Calculated properties

HSE06 gives a pair made of a native O interstitial and Si on the In site in bixbyite indium oxide (charge +2, spin 1/2, on the In site with 6 O at a mean 2.19 Å, about C1 symmetry, nucleus: In with 6 O at 2.10 to 2.31 Å, 3.22 Å from the atom with the most spin) (remark: the isotropic part lacks core polarization) an isotropic ¹¹⁵In hyperfine coupling a of -28.9 MHz and an axial ¹¹⁵In hyperfine coupling b (A∥ = a + 2b) of 2.15 MHz.